Calculated properties

| compound | system | method | mean bond length d_C–Si from the defect C to its 3 nearest Si atoms (64-atom host supercell, 1×1×1 k-mesh) [Å] | net integrated spin magnetization [Bohr magnetons] |
|---|---|---|---|---|
| diamond cubic silicon | platinum–carbon defect pair ($\mathrm{Pt_{Si}}$–$\mathrm{C_{i}}$), Cs geometry, charge q = +1 | r2SCAN | 1.822 | 1 |